Computed values

P substituting for Ni at the coincidence interface of Pnma NiSi(010) with Ta-terminated WC-type TaN(0001), 1 solute per 1.42 nm², 5:19 surface unit cell match, twist angle 7.4°, TaN strain 3.5% and -3%
functional: DFT-r2SCAN
remark: not checked against measurements; an idealized interface, with no sites tried inside the TaN
minimum segregation energy over all sites, relative to a substitutional site in bulk NiSi (negative if bound): -2.65 eV